## elemental silicon (Si) (Fd3̄m), ordered substitutional alloy with Mg occupying 1/16 of the Si sites, neutral Si₁₅Mg supercell, space group F4̄3m
GGA-PBEsol results
average lattice parameter a referred to the host unit cell: 5.495 Å